DFT results

At the Boltzmann equation in r2SCAN level, ZnGaGeN3 (P21) (temperature: 300) shows a mean lattice thermal conductivity in r2SCAN at 300 K of 75.4 W/(m K), a lattice thermal conductivity in its worst direction at 300 K by the Boltzmann equation in r2SCAN of 71.74 W/(m K), a ratio of the best direction's lattice thermal conductivity to the worst's at 300 K by the Boltzmann equation in r2SCAN of 1.10, a mean width of the phonons, as a share of their frequency, at 300 K by the Boltzmann equation in r2SCAN of 0.52 % and a share of the lattice thermal conductivity that is tunnelling between modes at 300 K by the Boltzmann equation in r2SCAN of 0.46 %.
According to Boltzmann equation in r2SCAN, tetragonal Ga2AuIr8Ta9Si7 (I-4m2, #119) (temperature: 300) has a mean lattice thermal conductivity in r2SCAN at 300 K of 26.0 W/(m K) and a mean width of the phonons, as a share of their frequency, at 300 K by the Boltzmann equation in r2SCAN of 0.28 %.